Calculated properties

CaThB4C4 [P4/m], wavelength: 532, thickness: 10 by GGA-PBEsol → least plasma energy over polarisations 3.74 eV, reflectance at 532 nm 26 %, plasmonic quality −ε1/ε2 at 532 nm 0.00, lightness L* 58, redness a* 1, yellowness b* -2
GaKSbH [P3m1, no. 156], temperature: 300, bands: hse06, carriers: electrons, doping: 19 by r2SCAN's bands fitted to HSE06's (with spin-orbit coupling) → band gap of the bands used, in HSE06 with spin-orbit coupling 1.28 eV
KAs2F7 [Fmm2] by r2SCAN+rVV10 → density 3.38 g/cm³, energy above competing phases 32 meV/atom, cohesive energy 3.79 eV/atom
Ir₃ThB₂ [P6/mmm, no. 191] by r2SCAN+rVV10, from the Fermi surface → mean plasma frequency 4.93 eV
Pt₃K₄ [R3̄m, no. 166] by r2SCAN+rVV10 → static dielectric constant 11.5
CaGeB [P6̄m2, no. 187] by r²SCAN → width of the hyperbolic range of photon energy 0.11 eV, chroma C* 5, lightness L* 55, redness a* 2, yellowness b* -4, least plasma energy over polarisations 4.05 eV
Mg₂BaLi₂Ge₂ [R3̄m, no. 166] by r2SCAN+rVV10 → density 3.63 g/cm³, cohesive energy 2.97 eV/atom, states at Fermi level 0.061 per eV per atom
hemimorphite (Zn₄Si₂O₇(OH)₂·H₂O) by r2SCAN+rVV10 → computed band gap 3.78 eV